Computed values

Formula; Case; Theory; Remark; Result
Ag-doped Σ11(332)[1-10] symmetric tilt grain boundary in bcc Mo; areal solute density 1.07 atoms/nm²; RPBE; the same calculation in r2SCAN missed its lab check; ΔE_seg of the lowest-energy segregation site vs. the most stable bulk Mo site (negative = favourable) -0.86 eV
α-quartz SiO2(10-10) with 7.6 vicinal silanols per nm², after adsorbing 0.8 HF per nm²; reaction HF(g) → HF(surface, split or whole), 1.31 nm² cell; RPBE//r2SCAN+rVV10; not checked against measurements; mean differential reaction energy over the range from zero to this coverage -0.47 eV